First-principles data

According to DFT (LDA), a (001)-cut slab of NiAu2Zn2 (~11 Å thick, indexed on the ordered crystal's axes) has a theoretical band gap of 0.00 eV.